DFT results

When a near-interface O vacancy in a-Al2O3/β-Ga2O3(-201) (1.1 Å into the amorphous Al2O3 from interface 1, total charge 0, reaction: the O vacancy + H2 → 2 H on its cations) is calculated with DFT (r2SCAN) (remark: one path at one site in one model; not checked against measurements), the energy of the initial state with respect to the neutral site plus free H2 is 1.44 eV, the apparent activation energy relative to the separated neutral site and gas-phase H2 is 1.81 eV and the energy of the final state with respect to the neutral site plus free H2 is -0.81 eV.
We ran HSE06-D3(BJ)//r2SCAN+rVV10 on the etch step *OH + *OH → *O + H2O(g) (H2O forming from OH and a neighbouring OH; once the site has reacted with 2 HBr) on (001)-oriented tetragonal SrTiO3 with a clean TiO2-terminated surface (periodic surface cell, 1.21 nm² in area) (remark: not checked against measurements; a better way to the gas may need less; the initial surface may have a lower form) and found that its overall barrier including desorption (largest rise from any state to a later one) is 2.06 eV.
We ran PBE0-D3(BJ)/SMD//B3LYP-D4 with 12 explicit outer waters on the aqueous equilibrium [Au(H2O)2]⁺ + SO4²⁻ ⇌ [Au(SO4)(H2O)]⁻ + H2O (ligand, in any protonation state: sulfate) (remark: the same calculation in ωB97M-V/SMD missed its lab check; the method's mean absolute error on like measurements is 2.2 log units) and found that its log10 K_assoc at T = 25 °C is 3.2.
We ran scalar-relativistic LDA on a pair of neutral B and Rh atoms in vacuum (most stable electronic state found within the spin-unrestricted approach) (remark: unlike r2SCAN's) and found that its difference between the numbers of majority- and minority-spin electrons at 0.2 Å is 0.00.
We ran ωB97M-V//r2SCAN+rVV10 on the reaction Mo(CO)6 → Mo(CO)5* + CO at a full inhibitor layer of butylphosphonic acid (bound by BuPO3H2 + OH* → PC4H10O3* + H2O; 5.4 per nm²) on a-Al2O3 slab with 7.2 surface OH per nm² (1.11 nm² of surface per supercell) (remark: not checked against measurements; a structure isn't fully relaxed; from a constrained structure, not a true saddle; one patch of a glass that a learned potential made; the reference layer relaxed to a lower form; the slab has a lower form) and found that its ETS relative to the separated reactants is 11.88 eV and its reaction barrier from the adsorbed state is 12.40 eV.
We ran transition-state theory on rev-vdW-DF2//r2SCAN+rVV10 on tricarbonyl(1,3-cyclohexadiene)ruthenium adsorbed on a full inhibitor layer of butanal (bound by butanal → C4H7O* + ½ H2; 3.8 per nm²) on bare Ru(0001) (1.57 nm² cell, gas at 10 Pa) (remark: not checked against measurements; with estimated vibrations) and found that its log10 of the equilibrium fractional coverage by the intact molecule at 250 °C, ignoring reactions is -9.0.
When C15 Al2Sc (Fd-3m) is calculated with DFT-PBEsol (remark: not checked against measurements), the total EPC strength λ is 0.258, the λtr is 0.274 and the logarithmic average phonon frequency ω_log is 25.2 meV.
We ran rev-vdW-DF2 on SiCl on Ni-terminated δ-Ni2Si(100), indexed with b < a < c (remark: this method missed its lab check) and found that its ΔEf (vs. SiH4(g), HCl(g), H2(g)) is -1.74 eV.
We ran transition-state theory on HSE06-D3(BJ)//r2SCAN+rVV10 on the reaction O-H* + Ru(tmm)(CO)3 → O-Ru(CO)3(tmm·H)* (Ru(tmm)(CO)3 = tricarbonyl(trimethylenemethane)ruthenium) at a full inhibitor layer of butanethiol (bound by BuSH + OH* → C4H9S* + H2O; 2.7 per nm²), less one molecule per cell, on a-TiO2 slab with 4.1 surface OH per nm² (10 Pa gas pressure, 1.46 nm² cell) (remark: not checked against measurements; one patch of a glass that a learned potential made; the product can fall back, so it assumes a further step that takes 1 s; with estimated vibrations) and found that its log10 of the net turnover frequency in s⁻¹ at 150 °C, neglecting competing reactions is -5.4, its log10 of the net turnover frequency in s⁻¹ at 250 °C, neglecting competing reactions is -6.3 and its log10 of the net turnover frequency in s⁻¹ at 350 °C, neglecting competing reactions is -7.5.
We ran hybrid DFT (HSE06) on a-In-Ga-Zn-O (In:Ga:Zn = 1:1:2) containing an O_i defect (peroxo site, q = 0 geometry: d(O–Ga) = 1.89 and 1.97 Å, d(O′–Zn) = 2.10 Å, d(O′–In) = 2.14 Å) (remark: a learned potential made the glass; not checked against measurements, and a related check on crystals missed; a single hole may be bound too weakly; one site in one model) and found that its (0/-) thermodynamic transition level below the conduction band edge is 0.75 eV and its (0/-) thermodynamic transition level above the valence band edge is 1.82 eV.
We ran r2SCAN+rVV10 on α-PbO2-structured TiO2 with 5 Ge replacing Ti for every 8 formula units (single SQS, zero stress, space group P1) (remark: not checked against measurements; the α-PbO2-type cell's phonons weren't tested) and found that its ⟨Ge–X⟩ bond length is 1.899 angstrom, its effective coordination number of Ge is 5.9, its ⟨Ti–X⟩ bond length is 1.936 angstrom and its effective coordination number of Ti is 5.7.
When solute Ru atoms in NbN (niobium(III) nitride) (P-6m2, No. 187) (chemical-potential range limited by precipitation of the pure elements or by vacancies forming spontaneously, without other compounds as competing phases) is calculated with RPBE on r2SCAN geometries (remark: the same calculation in r2SCAN missed its lab check; may not be converged with the cell's size; this route is in doubt), the equilibrium activation energy for diffusion by the N vacancy mechanism, relative to its most stable site (Nb-rich limit) is 6.69 eV and the equilibrium activation energy for diffusion by the N vacancy mechanism, relative to its most stable site (N-rich limit) is 12.41 eV.
When a surface Mo atom (bonded to 10 Mo, and to N and Si of the adsorbate; 0.1 Å above the adsorbate-free surface's top heavy atom) beside intact adsorbed SiH3(NiPr2) on bare Mo(110) surface (adsorption density 0.89 nm⁻²) is calculated with r2SCAN on r2SCAN+rVV10 geometries (remark: at best metastable, as a reacted form is lower), the initial-state Bader charge of Mo (no core hole) is 0.25 e and the net Bader charge of the core-ionized molybdenum atom, core-hole charge included is -0.21 e.
When AlI3 on Al-terminated Al3Ta(110) is calculated with rev-vdW-DF2 (remark: this method missed its lab check on binding energies), the ΔG of adsorption at 200 °C and a pressure of 10 Pa, harmonic adsorbate model is -1.32 eV, the ΔG of adsorption at 300 °C and a pressure of 10 Pa, harmonic adsorbate model is -1.05 eV and the ΔG of adsorption at 400 °C and a pressure of 10 Pa, harmonic adsorbate model is -0.79 eV.
When a Ga atom (neighbours O at 1.86, 1.91 and 2.07 Å; nearest metal Zn at 3.17 Å; 1.57 Å from the defect) with the most spin in its sphere at an O vacancy (charge +1; the missing O was bonded to 2 Ga and 1 Zn; nearest metals Ga at 1.6 Å, Zn at 2.6 Å, Ga at 2.7 Å, Ga at 3.1 Å and Zn at 3.2 Å) in a-Ga-Zn-O (cation ratio Ga:Zn = 1:1) is calculated with HSE06 on r2SCAN geometries (remark: a learned potential made the glass; this form is never the stable one in HSE06), the s-projected atomic spin population (PAW sphere) is 0.221 electrons, the α minus β p-electron population in the atom's PAW sphere is 0.118 electrons and the d-orbital spin population in the atom's PAW sphere is 0.003 electrons.
When Si_i in alpha-quartz silicon(IV) oxide (P3221, No. 154) (spin state with total moment 0 μB for defect charge +4 and 1 μB for defect charge +3, metastable form of the defect at charge +3) is calculated with DFT (r2SCAN) (remark: one charge is never the lowest (negative U); an unsure charge correction; the carrier changes its orbital on the way; one vibration describes it poorly; such barriers missed their lab check, and real ones can be far lower), the classical barrier to hole trapping by the defect in charge state +3, from configuration-coordinate curves is 0.18 eV.